{"formula": "LuNi₄Ga₂Al", "sg": "#166", "case": "(10-10) in-plane biaxial strain of +0.5%", "xc": "DFT (r2SCAN)", "strain normal to the (10-10) plane [%]": -0.436}
{"formula": "Ba₃Cr₂O₈ (barium chromate(V))", "sg": "#166", "case": "(10-10) in-plane biaxial strain of +2.25%", "xc": "DFT (r2SCAN)", "strain normal to the (10-10) plane [%]": -2.167}
{"formula": "Hf3TiFe8", "sg": "R3m", "case": "+1.5% biaxial strain in the (10-10) plane", "xc": "DFT (PBEsol)", "remark": "doubtful", "strain normal to the (10-10) plane [%]": -1.199}
{"formula": "Y₅P₄Sb", "sg": "#166", "case": "(10-10) in-plane biaxial strain of -4.5%", "xc": "DFT (r2SCAN)", "strain normal to the (10-10) plane [%]": 3.361}
{"formula": "Hg₂Cd₃S₄Te", "sg": "#160", "case": "(10-10) in-plane biaxial strain of +2.25%", "xc": "DFT (r2SCAN)", "strain normal to the (10-10) plane [%]": -2.543}
{"formula": "Zr₃TaNb₈", "sg": "#160", "case": "(10-10) in-plane biaxial strain of +0.5%", "xc": "DFT (r2SCAN)", "strain normal to the (10-10) plane [%]": -0.678}
{"formula": "Hf5Ga2C3", "sg": "R-3m", "case": "+1.6% biaxial strain in the (10-10) plane", "xc": "DFT (r2SCAN)", "strain normal to the (10-10) plane [%]": -0.700}
{"formula": "MgZnSSe", "sg": "#160", "case": "(10-10) in-plane biaxial strain of -1%", "xc": "DFT (PBEsol)", "strain normal to the (10-10) plane [%]": 0.954}